First-principles data

Formula & System & Method & Remark & TS energy vs. gas-phase reactant [eV] \\
\hline
reaction Zn(C2H5)2* → Zn(C2H5)* + C2H5* on Ru(0001) precovered with 3.1 Me-amd per nm² & 1.59 nm² cell, Me-amd: N,N'-dimethylacetamidinate & r²SCAN+rVV10//rev-vdW-DF2 & the same calculation in rev-vdW-DF2 missed its lab check on clean surfaces' barriers; any barrier to entering the layer is left out; the top lies below the separated reactants or products & -1.17 \\